First-principles data

AuBiTe2 (R-3m) by PET-MAD-S 1.6 (machine-learned potential) (remark: without LO-TO splitting) -> highest zone-center phonon frequency 113 cm⁻¹
γ-silicon nitride, +4.5% uniaxial strain along [111], other dimensions held by HSE06+BSE -> refractive index at 589 nm with excitons 2.306 [measured: unstrained Si3N4 (amorphous): refractive index 2.02 (at 633 nm)]
Ti6PdPt (Pm-3), +1.5% biaxial strain in the (110) plane by GGA-PBEsol (remark: without LO-TO splitting) -> highest zone-center phonon frequency 298 cm⁻¹
MgScAu2Si2 (P-6m2) by GGA-PBEsol -> volume 17.2 Å³ per atom
GaAl2BAs4 (Amm2) by PET-OMAD-S (machine-learned potential) (remark: without LO-TO splitting) -> highest zone-center phonon frequency 532 cm⁻¹
MgTe (magnesium telluride) (R-3m), +1% uniaxial strain along [11-20] by PET-OMat-S+D3(BJ) (machine-learned potential) -> energy relative to the unstrained cell 0.281 meV/atom, uniaxial stress, positive in tension 0.268 GPa
TaWSe2Te2 (P-6m2) by rVV10 -> formation energy -0.28 eV per atom
NbSi (Cmcm) by r²SCAN -> density 6.547 g/cm³, mean distance to the nearest neighbour 2.503 Å, lattice constant a 3.511 Å, lattice constant b 9.408 Å, lattice constant c 3.716 Å, mean distance from the Nb site to its 7 nearest neighbours 2.651 Å
Y3Fe2Zn (P4/mmm) by HISS (remark: doubtful) -> lowest optical phonon at the zone centre (negative if imaginary) 79.09 cm⁻¹
CSi5 (P3m1) by PET-OMAD-S (machine-learned potential) -> bulk modulus 104 GPa
Mn2RuAl3 (P4/mmm) by MACE-MPA-0 (machine-learned potential) -> shear modulus (Hill average) 71.86 GPa, Young's modulus (Hill average) 180.1 GPa, elastic constant C11 190.4 GPa, elastic constant C12 99.34 GPa, elastic constant C13 96.93 GPa, elastic constant C33 140.7 GPa
LaPdAs (I41md) by r²SCAN (remark: without LO-TO splitting) -> highest zone-center phonon frequency 228 cm⁻¹
TiIrCdAl (F-43m) by r²SCAN (remark: doubtful) -> mean lattice thermal conductivity at 300 K 3.042 W/(m K), mean lattice thermal conductivity at 300 K with a single isotope of each element 3.085 W/(m K)
rhombohedral perovskite LaCuO3 by HSEsol -> calculated band gap 0.00 eV
Ba2RuZnO6 (Fm-3m), -2% uniaxial strain along [111] by DFT-LDA (remark: not the ground state) -> net magnetic moment 0.18 μB per atom
Pd2Cu2Zn (I4/mmm) by optB88-vdW -> density of states within about 0.2 eV of the Fermi level 0.247 states/eV per atom